Relaxed structures from a DFT study of AlH3(N(CH3)3) adsorbed on Al/Sc-terminated Al3Sc(111) precovered with 2.5 Me-amd per nm²

They can include metastable forms and reference structures, such as a clean host or a free molecule. Learned potentials proposed many of the starting structures, and made any amorphous part.

A slab (Al85C23H57N11Sc28), relaxed in rev-vdW-DF2 with the first 56 atoms held:
204
Lattice="15.3199 0 0 -7.66 13.2674 0 0 0 27.5" pbc="T T F"
Sc 0 0 6
Al 7.66 0 6
Al 2.736 0.948 6
Al 10.396 0.948 6
Sc 5.471 1.895 6
Al 13.131 1.895 6
Al 0.547 2.843 6
Al 8.207 2.843 6
Al 3.283 3.791 6
Sc 10.943 3.791 6
Al -1.641 4.738 6
Al 6.019 4.738 6
Sc 1.094 5.686 6
Al 8.754 5.686 6
Al -3.83 6.634 6
Al 3.83 6.634 6
Al -1.094 7.581 6
Sc 6.566 7.581 6
Al 1.641 8.529 6
Al 9.301 8.529 6
Sc -3.283 9.477 6
Al 4.377 9.477 6
Al -0.547 10.424 6
Al 7.113 10.424 6
Al -5.471 11.372 6
Sc 2.189 11.372 6
Al -2.736 12.32 6
Al 4.924 12.32 6
Al 6.019 0.316 8.364
Al 13.678 0.316 8.364
Al 1.094 1.264 8.364
Sc 8.754 1.264 8.364
Al 3.83 2.211 8.364
Al 11.49 2.211 8.364
Sc -1.094 3.159 8.364
Al 6.566 3.159 8.364
Al 1.641 4.107 8.364
Al 9.301 4.107 8.364
Sc 4.377 5.054 8.364
Al 12.037 5.054 8.364
Al -0.547 6.002 8.364
Al 7.113 6.002 8.364
Al 2.189 6.95 8.364
Sc 9.848 6.95 8.364
Al -2.736 7.897 8.364
Al 4.924 7.897 8.364
Sc 0 8.845 8.364
Al 7.66 8.845 8.364
Al -4.924 9.793 8.364
Al 2.736 9.793 8.364
Al -2.189 10.74 8.364
Sc 5.471 10.74 8.364
Al 0.547 11.688 8.364
Al 8.207 11.688 8.364
Sc -4.377 12.636 8.364
Al 3.283 12.636 8.364
Al 9.807 2.501 10.739
Al 4.896 3.46 10.733
Al 12.603 3.474 10.743
Al -0.041 4.38 10.689
Sc 7.639 4.445 10.735
Al 2.729 5.367 10.681
Al 10.389 5.367 10.67
Al 0.537 7.288 10.678
Al 8.164 7.268 10.686
Al -1.636 9.18 10.734
Sc 8.806 10.114 10.707
Al -6.016 12.946 10.738
Al 4.39 0.638 10.753
Sc 12.054 0.644 10.804
Al -0.554 1.571 10.785
Al 7.125 1.61 10.79
Sc -2.189 6.296 10.759
Al 5.398 6.27 10.825
Al -4.392 8.148 10.81
Al 6.002 9.207 10.799
Al 1.09 10.124 10.784
Al -3.835 11.097 10.817
Al 3.832 11.082 10.775
Sc -1.098 12.032 10.783
Al 6.592 12.002 10.774
Al 1.64 12.988 10.774
Sc 2.158 2.493 10.872
Sc 3.266 8.25 10.86
Sc 1.049 5.645 12.895
Sc 10.942 3.814 13.004
Al 8.894 5.74 12.978
Al -0.947 7.579 12.996
Al 9.196 8.452 13.024
Al -0.493 10.321 13.049
Al 7.187 10.442 13.037
Al 7.78 0.106 13.133
Al 2.85 0.694 13.107
Al 3.304 3.889 13.055
Sc 6.519 7.552 13.131
Sc -3.262 9.455 13.145
Al 10.333 1.041 13.156
Sc 5.466 1.894 13.246
Al 8.184 2.882 13.2
Al -1.641 4.679 13.225
Al 3.657 6.554 13.17
Al 5.009 12.2 13.156
Sc 0.049 0.005 13.257
Al 5.999 4.7 13.265
Al 11.507 6.571 13.275
Al 4.435 9.488 13.319
Al -5.464 11.322 13.289
Sc 2.236 11.367 13.285
Al 13.102 1.862 13.363
Al 0.563 2.865 13.45
Al 1.553 8.459 13.544
Al -2.433 12.29 13.524
N 6.097 6.052 14.689
N -3.773 7.94 14.666
C -5.008 8.783 14.749
N -4.67 10.245 14.738
C 4.865 6.912 14.829
N 5.205 8.371 14.756
H 10.818 4.027 14.987
H 12.895 1.729 15.228
N 0.192 0.489 15.433
N 5.229 1.459 15.431
N 0.799 2.717 15.389
H 1.577 4.656 15.414
N -1.895 12.476 15.433
Al 12.244 3.307 15.516
H 4.414 3.382 15.525
N 1.426 8.691 15.504
N 2.358 10.807 15.457
H 3.233 12.706 15.502
H 7.779 5.198 15.621
H 0.222 6.987 15.583
H -1.377 10.451 15.562
H 7.418 11.715 15.561
H -2.174 7.027 15.679
H 9.189 7.296 15.823
H 5.841 10.093 15.776
C 6.864 5.751 15.903
C -3.04 7.669 15.908
C 9.414 8.368 15.909
H 8.466 8.927 15.885
H -4.369 11.974 15.903
H 3.752 5.494 16.034
C 5.558 9.053 16.006
C -4.582 10.905 16.049
C 5.589 0.365 16.097
C 0.463 1.618 16.082
C 1.119 3.939 16.119
C 4.064 6.548 16.072
H 3.168 7.176 16.125
H 9.853 1.308 16.171
C 4.783 2.61 16.216
C 1.917 9.758 16.151
C -1.285 11.368 16.164
C 2.954 11.906 16.209
C 7.449 12.596 16.222
H 9.175 2.94 16.282
C 0.689 7.698 16.283
H -0.204 11.537 16.323
H 7.18 6.656 16.445
H -2.657 8.588 16.388
H -2.026 4.09 16.463
H 6.406 8.587 16.535
H 0.22 4.414 16.554
H 6.297 5.117 16.609
H -3.66 7.128 16.647
H -5.534 10.828 16.602
H 6.433 12.714 16.649
H 4.704 9.088 16.71
H -3.791 10.48 16.689
H 3.885 11.61 16.732
C 9.732 2.172 16.836
H 5.598 3.069 16.804
H 3.951 2.355 16.898
H 1.863 3.773 16.918
H -0.121 8.157 16.876
H 9.886 8.54 16.895
H 2.254 12.342 16.947
H 4.644 6.698 17.002
H 1.328 7.114 16.971
H 8.154 12.361 17.038
H -1.763 11.182 17.141
N 11.056 2.707 17.22
H 11.963 0.81 17.395
H 10.335 4.681 17.411
C 5.83 0.386 17.59
C 0.409 1.7 17.591
H 9.162 1.873 17.738
C 1.936 9.749 17.664
H 6.839 0.007 17.813
H 0.003 2.668 17.911
H -0.206 0.905 18.025
H 5.745 1.392 18.011
H 1.423 1.609 18.019
C 11.806 1.708 18.006
C 10.857 3.932 18.024
H 2.124 8.739 18.051
H 0.958 10.072 18.063
H 2.699 10.421 18.07
H -2.542 12.998 18.118
H 12.786 2.127 18.275
H 11.832 4.335 18.325
H 11.255 1.439 18.926
H 10.251 3.709 18.921

A slab (Al85C23H57N11Sc28), relaxed in rev-vdW-DF2 with the first 56 atoms held:
204
Lattice="15.3199 0 0 -7.66 13.2674 0 0 0 27.5" pbc="T T F"
Sc 0 0 6
Al 7.66 0 6
Al 2.736 0.948 6
Al 10.396 0.948 6
Sc 5.471 1.895 6
Al 13.131 1.895 6
Al 0.547 2.843 6
Al 8.207 2.843 6
Al 3.283 3.791 6
Sc 10.943 3.791 6
Al -1.641 4.738 6
Al 6.019 4.738 6
Sc 1.094 5.686 6
Al 8.754 5.686 6
Al -3.83 6.634 6
Al 3.83 6.634 6
Al -1.094 7.581 6
Sc 6.566 7.581 6
Al 1.641 8.529 6
Al 9.301 8.529 6
Sc -3.283 9.477 6
Al 4.377 9.477 6
Al -0.547 10.424 6
Al 7.113 10.424 6
Al -5.471 11.372 6
Sc 2.189 11.372 6
Al -2.736 12.32 6
Al 4.924 12.32 6
Al 6.019 0.316 8.364
Al 13.678 0.316 8.364
Al 1.094 1.264 8.364
Sc 8.754 1.264 8.364
Al 3.83 2.211 8.364
Al 11.49 2.211 8.364
Sc -1.094 3.159 8.364
Al 6.566 3.159 8.364
Al 1.641 4.107 8.364
Al 9.301 4.107 8.364
Sc 4.377 5.054 8.364
Al 12.037 5.054 8.364
Al -0.547 6.002 8.364
Al 7.113 6.002 8.364
Al 2.189 6.95 8.364
Sc 9.848 6.95 8.364
Al -2.736 7.897 8.364
Al 4.924 7.897 8.364
Sc 0 8.845 8.364
Al 7.66 8.845 8.364
Al -4.924 9.793 8.364
Al 2.736 9.793 8.364
Al -2.189 10.74 8.364
Sc 5.471 10.74 8.364
Al 0.547 11.688 8.364
Al 8.207 11.688 8.364
Sc -4.377 12.636 8.364
Al 3.283 12.636 8.364
Al 9.806 2.501 10.737
Al 4.896 3.46 10.733
Al 12.604 3.474 10.742
Al -0.041 4.381 10.689
Sc 7.639 4.446 10.734
Al 2.728 5.368 10.681
Al 10.388 5.368 10.669
Al 0.537 7.29 10.678
Al 8.163 7.269 10.686
Al -1.637 9.181 10.735
Sc 8.806 10.114 10.707
Al -6.017 12.947 10.739
Al 4.389 0.639 10.753
Sc 12.053 0.645 10.804
Al -0.554 1.573 10.786
Al 7.124 1.61 10.789
Sc -2.19 6.297 10.759
Al 5.397 6.271 10.825
Al -4.392 8.149 10.811
Al 6.002 9.208 10.799
Al 1.089 10.125 10.784
Al -3.836 11.098 10.817
Al 3.831 11.084 10.775
Sc -1.099 12.033 10.783
Al 6.592 12.003 10.775
Al 1.639 12.989 10.774
Sc 2.158 2.494 10.872
Sc 3.266 8.251 10.86
Sc 1.048 5.648 12.896
Sc 10.941 3.815 12.999
Al 8.893 5.742 12.977
Al -0.947 7.581 12.996
Al 9.195 8.453 13.025
Al 7.186 10.444 13.038
Al 7.779 0.108 13.134
Al 2.849 0.694 13.106
Al 3.302 3.892 13.053
Sc 6.518 7.553 13.13
Sc -3.263 9.458 13.145
Al -0.493 10.323 13.051
Al 10.331 1.042 13.155
Sc 5.464 1.896 13.245
Al 8.183 2.883 13.197
Al -1.643 4.68 13.225
Al 3.656 6.556 13.171
Al 5.008 12.202 13.156
Sc 0.048 0.008 13.259
Al 5.998 4.702 13.264
Al 11.506 6.573 13.276
Al 4.435 9.489 13.319
Al -5.467 11.323 13.29
Sc 2.236 11.37 13.285
Al 13.098 1.863 13.367
Al 0.561 2.868 13.447
Al 1.553 8.462 13.549
Al -2.432 12.292 13.527
N 6.095 6.053 14.688
N -3.774 7.942 14.666
C -5.009 8.784 14.749
N -4.671 10.247 14.738
C 4.864 6.914 14.829
N 5.205 8.372 14.756
H 10.811 4.033 14.976
H 12.878 1.73 15.24
N 0.185 0.499 15.435
N 5.216 1.466 15.431
N 0.793 2.727 15.386
H 1.568 4.667 15.411
N -1.896 12.485 15.436
Al 12.232 3.311 15.517
H 4.403 3.39 15.517
N 1.43 8.702 15.509
N 2.366 10.818 15.458
H 3.232 12.721 15.509
H 7.777 5.198 15.618
H 0.205 7.014 15.589
H -1.346 10.468 15.563
H 7.4 11.728 15.563
H -2.174 7.03 15.679
H 9.187 7.298 15.823
H 5.842 10.094 15.776
C 6.863 5.749 15.902
C -3.035 7.679 15.906
C 9.414 8.37 15.909
H 8.466 8.93 15.886
H -4.371 11.977 15.902
H 3.748 5.497 16.034
C 5.559 9.054 16.006
C -4.583 10.908 16.048
C 5.575 0.372 16.099
C 0.452 1.63 16.082
C 1.105 3.952 16.114
C 4.063 6.551 16.072
H 3.169 7.182 16.127
H 9.85 1.302 16.197
C 4.76 2.615 16.211
H 9.157 2.93 16.243
C 1.925 9.77 16.154
C -1.277 11.384 16.169
C 2.964 11.914 16.212
C 7.437 12.609 16.224
C 0.687 7.714 16.29
H -0.201 11.571 16.343
H 7.178 6.654 16.446
H -2.645 8.601 16.375
H -2.04 4.096 16.464
H 0.202 4.428 16.54
H 6.41 8.588 16.532
H 6.296 5.113 16.607
H -5.535 10.831 16.602
H -3.655 7.148 16.654
H 4.707 9.087 16.711
H -3.791 10.483 16.688
H 3.902 11.619 16.724
H 6.423 12.732 16.654
C 9.711 2.186 16.831
H 5.566 3.072 16.813
H 3.916 2.36 16.88
H 1.842 3.791 16.92
H -0.111 8.18 16.895
H 9.886 8.541 16.895
H 4.644 6.698 17.002
H 1.326 7.116 16.966
H 2.27 12.339 16.962
H 8.144 12.37 17.039
H -1.763 11.185 17.14
N 11.024 2.746 17.218
H 10.283 4.719 17.333
H 11.942 0.862 17.468
C 5.801 0.393 17.595
C 0.388 1.721 17.59
H 9.13 1.912 17.733
C 1.956 9.769 17.666
H 6.82 0.045 17.825
H -0.049 2.68 17.898
H -0.205 0.913 18.028
H 5.678 1.391 18.022
H 1.402 1.667 18.024
C 11.771 1.779 18.046
C 10.801 3.995 17.979
H 2.046 8.753 18.066
H 1.023 10.201 18.072
H 2.789 10.366 18.054
H -2.554 12.976 18.11
H 12.743 2.213 18.315
H 11.768 4.416 18.282
H 10.182 3.795 18.872
H 11.209 1.536 18.967

A slab (Al85C23H57N11Sc28), relaxed in rev-vdW-DF2 with the first 56 atoms held:
204
Lattice="15.3199 0 0 -7.66 13.2674 0 0 0 27.5" pbc="T T F"
Sc 0 0 6
Al 7.66 0 6
Al 2.736 0.948 6
Al 10.396 0.948 6
Sc 5.471 1.895 6
Al 13.131 1.895 6
Al 0.547 2.843 6
Al 8.207 2.843 6
Al 3.283 3.791 6
Sc 10.943 3.791 6
Al -1.641 4.738 6
Al 6.019 4.738 6
Sc 1.094 5.686 6
Al 8.754 5.686 6
Al -3.83 6.634 6
Al 3.83 6.634 6
Al -1.094 7.581 6
Sc 6.566 7.581 6
Al 1.641 8.529 6
Al 9.301 8.529 6
Sc -3.283 9.477 6
Al 4.377 9.477 6
Al -0.547 10.424 6
Al 7.113 10.424 6
Al -5.471 11.372 6
Sc 2.189 11.372 6
Al -2.736 12.32 6
Al 4.924 12.32 6
Al 6.019 0.316 8.364
Al 13.678 0.316 8.364
Al 1.094 1.264 8.364
Sc 8.754 1.264 8.364
Al 3.83 2.211 8.364
Al 11.49 2.211 8.364
Sc -1.094 3.159 8.364
Al 6.566 3.159 8.364
Al 1.641 4.107 8.364
Al 9.301 4.107 8.364
Sc 4.377 5.054 8.364
Al 12.037 5.054 8.364
Al -0.547 6.002 8.364
Al 7.113 6.002 8.364
Al 2.189 6.95 8.364
Sc 9.848 6.95 8.364
Al -2.736 7.897 8.364
Al 4.924 7.897 8.364
Sc 0 8.845 8.364
Al 7.66 8.845 8.364
Al -4.924 9.793 8.364
Al 2.736 9.793 8.364
Al -2.189 10.74 8.364
Sc 5.471 10.74 8.364
Al 0.547 11.688 8.364
Al 8.207 11.688 8.364
Sc -4.377 12.636 8.364
Al 3.283 12.636 8.364
Sc 12.043 0.631 10.744
Al 4.895 3.459 10.734
Al -0.045 4.391 10.688
Sc 7.64 4.444 10.736
Al 2.729 5.368 10.682
Al 10.402 5.352 10.693
Sc -2.19 6.313 10.745
Al 0.537 7.297 10.677
Al 8.168 7.262 10.691
Al -1.64 9.185 10.734
Sc 8.805 10.111 10.706
Al -6.024 12.952 10.748
Al 4.383 0.639 10.761
Al -0.564 1.579 10.796
Al 7.122 1.61 10.789
Al 9.806 2.499 10.754
Al 12.613 3.468 10.77
Al 5.401 6.272 10.826
Al -4.394 8.146 10.814
Al 6.003 9.203 10.798
Al 1.089 10.125 10.786
Al -3.839 11.101 10.816
Al 3.83 11.076 10.776
Sc -1.102 12.035 10.781
Al 6.589 11.998 10.775
Al 1.636 12.984 10.771
Sc 2.157 2.499 10.868
Sc 3.267 8.25 10.858
Sc 1.051 5.656 12.898
Al 8.903 5.727 12.988
Al -0.947 7.588 12.994
Al 9.2 8.451 13.02
Al -0.5 10.328 13.048
Al 7.178 10.449 13.034
Al 7.784 0.114 13.126
Al 2.838 0.709 13.116
Sc 10.965 3.777 13.059
Al 3.299 3.894 13.057
Sc 6.52 7.555 13.136
Sc -3.27 9.458 13.146
Al 4.991 12.236 13.146
Al 10.373 1.015 13.167
Sc 5.468 1.901 13.249
Al 13.123 1.913 13.205
Al 8.197 2.877 13.211
Al -1.623 4.717 13.245
Al 3.658 6.56 13.168
Sc 0.031 0.017 13.276
Al 6.002 4.705 13.262
Al 11.515 6.553 13.315
Al 4.442 9.501 13.318
Al -5.475 11.331 13.283
Sc 2.233 11.375 13.286
Al 0.559 2.885 13.464
Al -2.437 12.298 13.523
Al 1.555 8.471 13.555
N 6.087 6.055 14.69
N -3.78 7.953 14.677
C -5.015 8.795 14.749
N -4.679 10.259 14.734
C 4.857 6.918 14.829
N 5.203 8.375 14.756
H 10.828 3.858 15.011
N 0.08 0.529 15.435
N 5.204 1.478 15.431
N 0.709 2.75 15.407
H 1.51 4.678 15.438
N -1.907 12.498 15.432
H 4.408 3.41 15.511
N 1.431 8.724 15.512
H -1.314 10.493 15.547
N 2.327 10.859 15.457
H 3.113 12.808 15.513
H 7.756 5.184 15.62
H 0.222 7.024 15.598
H 7.317 11.753 15.576
H -2.188 7.048 15.71
Al 12.045 3.061 15.835
H 9.164 7.318 15.817
H 5.833 10.097 15.781
C 6.85 5.747 15.904
C -3.016 7.747 15.913
C 9.397 8.389 15.904
H 8.453 8.954 15.873
H -4.376 11.991 15.894
H 3.726 5.507 16.028
C 5.546 9.058 16.009
C -4.612 10.927 16.042
C 5.552 0.382 16.099
H 12.293 1.477 16.119
C 0.317 1.664 16.09
C 1.014 3.978 16.134
C 4.052 6.557 16.069
H 3.164 7.197 16.124
C 4.738 2.626 16.209
H 8.968 2.879 16.218
C 1.906 9.805 16.154
C -1.286 11.401 16.169
C 2.884 11.983 16.207
C 7.313 12.645 16.224
C 0.696 7.733 16.296
H -2.576 8.682 16.304
H 7.176 6.65 16.446
H -0.222 11.609 16.382
H -2.18 4.041 16.52
H 0.105 4.47 16.526
H 6.39 8.59 16.544
H 6.278 5.119 16.611
H -5.579 10.873 16.572
H 6.283 12.766 16.61
H 9.907 5.059 16.733
H -3.634 7.298 16.712
H 4.687 9.095 16.705
H -3.843 10.492 16.704
H 3.834 11.731 16.715
H 5.532 3.069 16.836
H 3.873 2.374 16.851
H -0.108 8.194 16.895
H 9.862 8.559 16.893
H 9.665 1.42 16.965
H 1.726 3.812 16.962
H 4.632 6.697 17.001
H 1.338 7.145 16.978
H 2.174 12.378 16.96
C 9.411 2.474 17.14
H -1.799 11.176 17.12
H 7.992 12.432 17.071
N 10.641 3.225 17.468
C 5.75 0.391 17.599
C 0.142 1.729 17.59
C 10.317 4.651 17.668
C 1.935 9.807 17.666
H 6.774 0.068 17.844
H 14.576 1.158 17.894
H 0.019 2.758 17.941
H 11.237 5.197 17.917
H 5.593 1.38 18.035
H 8.679 2.547 17.966
H 1.015 1.288 18.103
H 2.064 8.794 18.065
H 0.986 10.201 18.072
H 2.744 10.436 18.052
H -2.595 12.95 18.092
H 11.512 1.615 18.507
H 9.578 4.775 18.481
C 11.266 2.671 18.682
H 12.194 3.22 18.891
H 10.584 2.754 19.548

A slab (Al85C23H57N11Sc28), relaxed in rev-vdW-DF2 with the first 56 atoms held:
204
Lattice="15.3199 0 0 -7.66 13.2674 0 0 0 27.5" pbc="T T F"
Sc 0 0 6
Al 7.66 0 6
Al 2.736 0.948 6
Al 10.396 0.948 6
Sc 5.471 1.895 6
Al 13.131 1.895 6
Al 0.547 2.843 6
Al 8.207 2.843 6
Al 3.283 3.791 6
Sc 10.943 3.791 6
Al -1.641 4.738 6
Al 6.019 4.738 6
Sc 1.094 5.686 6
Al 8.754 5.686 6
Al -3.83 6.634 6
Al 3.83 6.634 6
Al -1.094 7.581 6
Sc 6.566 7.581 6
Al 1.641 8.529 6
Al 9.301 8.529 6
Sc -3.283 9.477 6
Al 4.377 9.477 6
Al -0.547 10.424 6
Al 7.113 10.424 6
Al -5.471 11.372 6
Sc 2.189 11.372 6
Al -2.736 12.32 6
Al 4.924 12.32 6
Al 6.019 0.316 8.364
Al 13.678 0.316 8.364
Al 1.094 1.264 8.364
Sc 8.754 1.264 8.364
Al 3.83 2.211 8.364
Al 11.49 2.211 8.364
Sc -1.094 3.159 8.364
Al 6.566 3.159 8.364
Al 1.641 4.107 8.364
Al 9.301 4.107 8.364
Sc 4.377 5.054 8.364
Al 12.037 5.054 8.364
Al -0.547 6.002 8.364
Al 7.113 6.002 8.364
Al 2.189 6.95 8.364
Sc 9.848 6.95 8.364
Al -2.736 7.897 8.364
Al 4.924 7.897 8.364
Sc 0 8.845 8.364
Al 7.66 8.845 8.364
Al -4.924 9.793 8.364
Al 2.736 9.793 8.364
Al -2.189 10.74 8.364
Sc 5.471 10.74 8.364
Al 0.547 11.688 8.364
Al 8.207 11.688 8.364
Sc -4.377 12.636 8.364
Al 3.283 12.636 8.364
Sc 12.043 0.631 10.744
Al 4.896 3.459 10.734
Al -0.045 4.391 10.688
Sc 7.641 4.444 10.736
Al 2.73 5.368 10.682
Al 10.403 5.352 10.693
Sc -2.19 6.313 10.745
Al 0.538 7.297 10.677
Al 8.168 7.263 10.691
Al -1.64 9.185 10.734
Sc 8.805 10.111 10.706
Al -6.024 12.952 10.748
Al 4.383 0.639 10.761
Al -0.564 1.579 10.797
Al 7.122 1.61 10.789
Al 9.806 2.499 10.754
Al 12.613 3.468 10.77
Al 5.401 6.272 10.826
Al -4.393 8.146 10.814
Al 6.003 9.203 10.798
Al 1.089 10.125 10.786
Al -3.839 11.101 10.816
Al 3.83 11.076 10.776
Sc -1.102 12.035 10.782
Al 6.589 11.998 10.775
Al 1.637 12.984 10.771
Sc 2.157 2.498 10.868
Sc 3.267 8.25 10.858
Sc 1.051 5.656 12.898
Al 8.904 5.727 12.988
Al -0.946 7.588 12.994
Al 9.2 8.451 13.02
Al -0.499 10.327 13.048
Al 7.178 10.45 13.034
Al 7.785 0.115 13.125
Al 2.839 0.709 13.117
Sc 10.965 3.777 13.06
Al 3.299 3.893 13.057
Sc 6.52 7.555 13.136
Sc -3.27 9.459 13.145
Al 4.991 12.236 13.145
Al 10.373 1.015 13.167
Sc 5.468 1.901 13.249
Al 13.124 1.913 13.207
Al 8.198 2.877 13.213
Al -1.623 4.717 13.246
Al 3.658 6.56 13.168
Sc 0.031 0.017 13.276
Al 6.002 4.706 13.26
Al 11.516 6.553 13.316
Al 4.443 9.501 13.317
Al -5.475 11.332 13.283
Sc 2.233 11.375 13.285
Al 0.559 2.885 13.464
Al -2.433 12.298 13.528
Al 1.555 8.471 13.555
N 6.086 6.055 14.689
N -3.78 7.955 14.677
C -5.014 8.797 14.749
N -4.677 10.26 14.734
C 4.857 6.918 14.828
N 5.204 8.375 14.755
H 10.824 3.851 15.011
N 0.081 0.53 15.436
N 5.213 1.48 15.432
N 0.713 2.75 15.407
H 1.517 4.677 15.436
N -1.9 12.5 15.436
H 4.434 3.42 15.51
N 1.433 8.725 15.512
H -1.294 10.499 15.549
N 2.329 10.86 15.456
H 3.11 12.81 15.513
H 7.751 5.176 15.619
H 0.219 7.029 15.599
H 7.312 11.756 15.576
H -2.19 7.048 15.712
Al 12.054 3.082 15.84
H 9.164 7.32 15.817
H 5.836 10.096 15.781
C 6.85 5.747 15.903
C -3.011 7.755 15.911
C 9.398 8.391 15.904
H 8.454 8.957 15.872
H -4.372 11.992 15.893
H 3.726 5.508 16.028
C 5.548 9.058 16.008
C -4.608 10.928 16.041
C 5.56 0.385 16.102
H 12.306 1.501 16.138
C 0.321 1.664 16.091
C 1.023 3.978 16.133
C 4.051 6.558 16.069
H 3.164 7.198 16.123
C 4.754 2.632 16.209
H 8.989 2.84 16.242
C 1.909 9.806 16.153
C -1.276 11.405 16.174
C 2.885 11.984 16.206
C 7.313 12.647 16.225
C 0.697 7.735 16.297
H -2.562 8.69 16.291
H 7.183 6.649 16.441
H -0.215 11.621 16.394
H -2.173 4.074 16.51
H 0.116 4.471 16.529
H 6.39 8.588 16.544
H 6.276 5.125 16.614
H -5.575 10.875 16.573
H 6.283 12.771 16.613
H 9.88 5.057 16.703
H -3.629 7.319 16.717
H 4.688 9.095 16.704
H -3.839 10.493 16.702
H 3.838 11.733 16.711
H 3.884 2.388 16.847
H 5.55 3.067 16.84
H -0.105 8.197 16.899
H 9.862 8.561 16.893
H 9.722 1.418 17.029
H 1.738 3.81 16.958
H 4.632 6.699 17
H 1.338 7.144 16.976
H 2.178 12.376 16.962
H -1.793 11.174 17.121
H 7.992 12.431 17.069
C 9.443 2.471 17.174
N 10.657 3.257 17.478
C 5.758 0.395 17.601
C 0.152 1.729 17.59
C 10.301 4.68 17.645
C 1.943 9.808 17.665
H 6.789 0.09 17.845
H 14.586 1.159 17.898
H 0.031 2.758 17.943
H 11.209 5.252 17.88
H 5.582 1.379 18.04
H 8.711 2.55 17.999
H 2.766 10.423 18.047
H 1.025 1.287 18.1
H 2.055 8.794 18.066
H 1.004 10.222 18.075
H -2.572 12.94 18.094
H 11.573 1.694 18.55
H 9.562 4.807 18.458
C 11.3 2.747 18.702
H 12.214 3.325 18.895
H 10.619 2.832 19.569
